Simulation summary

Task: estimate the hybrid DFT (HSE06) result for K2Zn2PAs (space group No. 187).
Answer: theoretical band gap 1.35 eV